Compound, Space group, System, Functional, Remark, Result
Rh_4 cluster on the clean NiAl(110) surface, -, unreacted with the surface, RPBE, "the same calculation in r2SCAN+rVV10 missed its lab check; a larger cell may hold a lower, longer shape", energy of the heaped or upright form less the flat-lying form 1.35 eV
Si dangling bond (backed by three O) with added H near the interface of SiO2 on Si(001) (model 4), -, at a depth of 3.8 Å in amorphous SiO2 from interface 1, DFT (r2SCAN), one site in one model; a lower structure may be missing; the same calculation in HSE06 missed its lab check, binding energy (positive if bound) relative to interstitial H 4.5 Å into the amorphous SiO2 (Fermi level at the VBM of Si) 1.84 eV; binding energy (positive if bound) relative to interstitial H 4.5 Å into the amorphous SiO2 (Fermi level at mid-gap of Si) 2.59 eV; binding energy (positive if bound) relative to interstitial H 4.5 Å into the amorphous SiO2 (Fermi level at the CBM of Si) 3.35 eV
CuPtAsS2, Cmc21, r2SCAN-optimized geometry with lattice parameters a < c < b, DFT (PBEsol), "its Fermi surface is small, so slight doping could change this greatly; it has a gap, or nearly one, in some functional, so may be no metal", average Fermi velocity 3.15 ×10⁵ m/s
amorphous In-Zn oxide (In:Zn = 1:3), -, "O atom (bonded to 1 In and 3 Zn at 1.91 to 2.24 Å), defect-free, quenched sample 3", DFT (r2SCAN), such values missed their lab check; a learned potential made the glass, ¹⁷O NMR quadrupolar coupling parameter C_Q 2.12 MHz; EFG asymmetry parameter η 0.63
amorphous SiO2 with 4.1 OH per nm², -, "reaction O-H* + GeCl4 → O-GeCl3* + HCl, 1.45 nm² cell, gas at 10 Pa", transition-state theory on ωB97M-V//r2SCAN+rVV10, r2SCAN+rVV10 missed its lab check on sticking probabilities; a higher saddle may lie on the way; one patch of a glass that a learned potential made; the adsorbed and transition states count from slightly different forms of the surface; the slab has a lower form, kB T² d ln k/dT for the reaction from the adsorbed state at 250 °C 1.03 eV; log10(k/s⁻¹) from the adsorbed state at 250 °C 1.6
bilayer of a-Al2O3 on top of a-InGaZn4O7, -, Zn atom (bonded to 4 O at 1.90 to 2.16 Å and 1 Zn at 2.69 Å; 4.4 Å from the defect's centre; 4.4 Å into the amorphous InGaZn4O7 from the interface) at C on O's site with added H (charge +4; spin moment 1 μB; 1.6 Å into the amorphous InGaZn4O7 from the interface) in a stack, PBEsol ΔSCF on HSE06 geometries, atoms' shifts narrowly missed their lab check; one small model of the interface; the mean of any spin-split line; includes a wider rearrangement of the stack; a lower structure may be missing, Zn 2p core-level shift relative to the same atom in the defect-free structure 1.08 eV
"polar orthorhombic (Pca21) ZrO2 with La on 6.25% of the cation sites, Ge on 3.12% of the cation sites and compensating vacancies on 1.56% of the O sites", -, "stress-free, one quasi-random Zr29La2GeO63 cell, uniform polarization reversal with the polar and spacer layers swapping roles", DFT (PBEsol), the same calculation in r2SCAN+rVV10 missed its lab check; includes an atom's hop to another site; real films switch at far lower fields, "forward-switching intrinsic Ec, from the steepest gradient of the energy–polarization path 12.1 MV/cm; backward intrinsic coercive field (maximum-slope estimate from the switching path) 6.5 MV/cm"
gaseous iPr⁻, -, "singlet, anion of: isopropyl radical", ωB97X-D3(BJ), more diffuse functions might bind the anion more; the ion is at best metastable, shortest C–H bond length 1.099 Å; longest bonded C–H distance 1.129 Å; r(C–C) 1.517 Å
"freestanding (111)-oriented Hf0.5Zr0.5O2 thin film 8 cation layers thick, cut from the ferroelectric orthorhombic Pca2_1 phase", -, "spontaneous polarization along c, Hf and Zr on alternating atomic planes, 2:1 F-for-O exchange, 4 O replaced per 45 Å² of each surface", r2SCAN+rVV10, not checked against measurements, "relative polar displacement (film center/bulk, along P_bulk) 74 %; absolute in-plane polar displacement of the cations with respect to the anions at mid-film 0.218 Å; out-of-plane cation displacement relative to the anions at the slab centre (towards the positive face) 0.059 Å"
α-alumina, -, "silicon replacing aluminum neighboring a missing aluminum atom, most stable geometry for each charge state", DFT (r2SCAN), the supercell may bias an open shell's anisotropy; not checked against measurements, "lowest eigenvalue of the elastic dipole tensor in charge state 0 (positive for lattice expansion) -4.9 eV; intermediate principal elastic dipole component, charge 0 (sign convention: positive = expansive) -4.9 eV; largest eigenvalue of the defect force-dipole tensor at charge 0 (positive when the defect expands the lattice) 3.8 eV"
a-SiCN:H with 21 at.% H (modeled as Si46N32C26H28), -, "one HF molecule, at the bottleneck of one cell, ring of 9 Si, 4 C and 5 N atoms, centered 1.35 Å from the nearest atom of the unperturbed glass, shortest contact H–H 1.80 Å", PBE0-D3(BJ) on r2SCAN+rVV10 geometries, "not checked against measurements; the glass is a bond-switching model; for the intact gas, which may also react with the glass", "permeation barrier (highest point on the lowest-barrier path through the glass, relative to the free gas) 0.92 eV; activation energy for diffusion, from the most stable site to the top of the easiest path through the glass 1.58 eV"
AbA-BcB-CbC-stacked WSe2/MoSe2/WSe2 heterotrilayer (bottom layer first), -, "atomic planes listed from the bottom, A/B/C for anions, layers strained to share one in-plane unit cell", rev-vdW-DF2, not checked against measurements, distance between neighboring atomic planes at the interface of layers 1 and 2 from the bottom 3.166 Å; distance between neighboring atomic planes at the interface of layers 2 and 3 from the bottom 3.169 Å